[MS2] Mo5Ti (No. 164): computed band gap = 0.00 eV
[hybrid DFT (HSE06)] Hf5ZrC2P2 (Amm2), -1.5% biaxial strain in the (100) plane: computed band gap = 0.00 eV
[HISS] C10H8Cl2F2N2Pt (No. 2): computed band gap = 4.29 eV
[DFT (LDA)] InHf2N (No. 194): computed band gap = 0.00 eV
[hybrid DFT (HSE06)] ordered Mg0.4Cd0.4Zn0.2Se (No. 44): computed band gap = 2.43 eV
[DFT (LDA)] In2AgLiSe4 (No. 82): computed band gap = 0.71 eV
[MS1] C2H2Cl4 (No. 14), at 0.5 GPa: computed band gap = 5.87 eV
[WC] Sn3Rh7 (No. 12): computed band gap = 0.00 eV
[hybrid DFT (HSE06)] Al2ZnPt5 (No. 65), in the unit cell of Ni5ZnAl2: computed band gap = 0.00 eV
[HSE06+D3(BJ)] CTe2 (No. 64): computed band gap = 0.99 eV
[HSE06+D3] C5H9NO6S (No. 2), [001] axis strained uniaxially by -1.5%: computed band gap = 4.49 eV
[DSH+SOC] Hg7O3Cl2 (Pbcm), -2% biaxial strain in the (001) plane: computed band gap = 2.25 eV
[GW (G₀W₀@PBE)] ScGaAl2O6 (P-3m1), +3% uniaxial strain along [0001], other dimensions held: computed band gap = 5.25 eV
[DD-r2SCANH] C2H12N12O4 (No. 15), at 2 GPa: computed band gap = 4.80 eV
[HSEsol] B2SbAs (No. 8), Cm configuration, 44% heteroatomic pairs: computed band gap = 1.22 eV
[CAM-B3LYP] C10H14MgN4O8 (P-1), +0.75% biaxial strain in the (001) plane: computed band gap = 8.08 eV